Calculated properties

At the HSE06 level, a Si dangling bond (backed by three O) near the interface of SiO2 on Si(001) under 1.5% biaxial tension (3.6 Å into the amorphous SiO2 from interface 2) (remark: one site in one model; this method missed its lab check) shows a 29Si isotropic hyperfine interaction at the main spin-bearing atom, charge state 0 of -1182.9 MHz.
At the HSE06 level, an O vacancy near the interface of SiO₂ on both polar faces of 4H-SiC (3.1 Å into the amorphous SiO2 from interface 1, the Si face, (0001), of 4H-SiC against SiO2, at a site bonded to 2 Si) (remark: one site in one model; this method missed its lab check) shows a 29Si isotropic hyperfine interaction at the main spin-bearing atom, charge state +1 of -1186.4 MHz.